Task: estimate the SCAN+rVV10 result for the (100) surface plane of K3OBr in No. 127 (10.9-Å-thick slab).
Answer: E_vac − E_CBM 0.79 eV

Task: estimate the DFT-HSE06 result for a neutral missing oxygen atom (1-fold site) in natisite-type Na2TiGeO5 (36-atom simulation cell).
Answer: calculated widest gap in the density of states around E_F 3.177 eV and calculated HOMO-LUMO energy gap ΔE_HL 2.032 eV

Task: estimate the r2SCAN+SOC result for the (001) surface plane of HfPtPd2 in No. 63 (9.2-Å-thick slab).
Answer: workfunction 4.93 eV

Q: What does DFT-r2SCAN give for CuMnBiSe3 in P21/m (remark: not the ground state)?
A: The separation of the closest pair of atoms is 2.437 Å.

Task: estimate the DFT-PBEsol result for a neutral Sb vacancy (next to 8 Cs and 3 Rb) in Cs4RbKSb2 in P-6m2 (32-atom cell, from the pure elements).
Answer: formation energy 2.29 eV

Q: What does SCAN+rVV10 give for the neutral sulfur self-interstitial in RaHfS3 in No. 38 (pure-element reservoirs, 30-atom supercell) (remark: doubtful: it includes the strain energy of another functional's geometry)?
A: The formation energy is 3.52 eV.

Q: What does DFT-PBEsol give for Al substituting for Si (site 1 of 2) in HfWSi2C4 in P3m1 (1 in 8)?
A: The density of states within about 0.4 eV of the Fermi energy is 0.343 states/eV per atom.

Q: What does DFT-PBEsol give for the (010) surface plane of Ca5Ag in No. 12 (7.7-Å-thick slab)?
A: The surface energy is 0.62 J m⁻².

Task: estimate the DFT-HSE06 result for Sr2Pb4Te3Se3 in No. 12.
Answer: electron band mass 0.19 mₑ

Task: estimate the DFT-r2SCAN result for TaNb2W2Si10 in No. 69.
Answer: volume 14.1 Å^3/atom

Q: What does DFT-PBEsol give for Nb2Mo3 in No. 12?
A: The minimum optical phonon frequency ω_min at the Γ point (imaginary modes negative) is 157.7 1/cm.

Task: estimate the DFT-r2SCAN result for a neutral missing bismuth atom in Ti6PdBi in No. 200 (pure-element reservoirs, 32-atom supercell).
Answer: formation energy 3.57 eV

Q: What does vdW-DF-C09 give for the (100) surface plane of YPt2Cu2 in No. 139 (3.7-Å-thick slab) (remark: doubtful: it includes the strain energy of another functional's geometry)?
A: The surface energy is 1.91 J m⁻².

Q: What does DFT-r2SCAN give for a neutral Si vacancy (site 5 of 6) in SnSi3C2Ge2 in Pm (32-atom cell, from the pure elements)?
A: The formation energy is 2.66 eV.

Task: estimate the DFT-HSE06 result for a (010) film of Y2ScRh3 (about 14 Å thick ({110} on the underlying cubic axes)).
Answer: workfunction 3.37 eV

Task: estimate the DFT-HSE06 result for the (010) surface plane of HfTiMo2N4 in No. 12 (7.2-Å-thick slab).
Answer: workfunction 3.21 eV

Q: What does DFT-HSE06 give for a bismuth-for-niobium substitution in ilmenite-type LiNbO3 in No. 148 (1/8 substitution)?
A: The energy of substitution is 8.03 eV.

Task: estimate the DFT-r2SCAN result for a titanium-for-indium substitution in InAl2BN4 in No. 111 (1/8 substitution).
Answer: net spin magnetization integrated over the cell 0.926 μB and maximum site-projected spin moment 0.047 μB

Q: What does MACE-MPA-0+D3(BJ) (machine-learned potential) give for Hg4TeSO8 in No. 3?
A: The volume is 18.8 Å^3/atom.

Q: What does DFT (LDA) give for LaY3Zn3Ga in No. 160?
A: The density of states within about 0.4 eV of the Fermi energy is 0.865 states/eV per atom.

Task: estimate the vdW-DF2 result for a thin (110)-oriented layer of HgZnS2 (ca. 8 Å thick, in the ordered crystal's own setting, outermost S sites occupied by Te).
Answer: ionisation energy 5.61 eV

Task: estimate the optB88-vdW result for the (001) surface plane of Ca2W2N5 in No. 12 (5.7-Å-thick slab).
Answer: calculated bandgap energy 0.00 eV

Task: estimate the DFT-r2SCAN result for Na substituting for Ni in Ni2SiO4 in Fd-3m (1 in 16).
Answer: energy of substitution -0.14 eV

Q: What does DFT-HSE06 give for Ga2Al3As4Sb in No. 44?
A: The calculated widest gap in the density of states around E_F is 1.516 eV and the calculated HOMO-LUMO energy gap ΔE_HL is 1.516 eV.

Q: What does DFT (LDA) give for PdP2S6 in No. 5?
A: The electron band mass is 0.62 mₑ.

Q: What does DFT-r2SCAN give for the (11-20) surface plane of Rb2NaIrCl6 in No. 164 (7.0-Å-thick slab)?
A: The ionisation energy is 5.65 eV.

Q: What does PET-OMat-S (machine-learned potential) give for the neutral hydrogen interstitial in Sr5Tl3 in No. 69 (Sr-rich case, periodic cell with 32 atoms)?
A: The formation energy is -0.73 eV.

Q: What does DFT-HSE06 give for the neutral cobalt self-interstitial in LaYCo2 in No. 38 (28-atom simulation cell)?
A: The density of states within about 0.4 eV of the Fermi energy is 0.593 states/eV per atom, the spin polarization near the Fermi level is -3.40 %, the net spin magnetization integrated over the cell is 13.09 μB and the maximum site-projected spin moment is 1.793 μB.

Q: What does DFT-HSE06 give for a neutral Gd vacancy (site 2 of 4) in Gd2Ge2O7 in P1 (44-atom cell, from the pure elements) (remark: doubtful: it includes the strain energy of another functional's geometry)?
A: The formation energy is 15.39 eV.

Q: What does DFT (LDA) give for SnTeS in No. 105?
A: The bulk elastic modulus is 33 GPa.

Task: estimate the HISS result for the (100) surface plane of Cu2InAlTe4 in No. 121 (15.2-Å-thick slab).
Answer: E_vac − E_CBM 3.63 eV

Q: What does DFT-PBEsol give for the (110) surface plane of Ta2NbWC4 in No. 99 (8.8-Å-thick slab)?
A: The calculated bandgap energy is 0.00 eV.